Calculated properties

Task: estimate the r²SCAN+rVV10 result for NH2 adsorbed on W(110), with half a layer of O in threefold hollows (2×1) (coverage 0.88 per nm², intact).
Answer: shortest N_ads–W_surf bond distance 2.12 Å and maximum adsorption-induced N–H bond length change -0.010 Å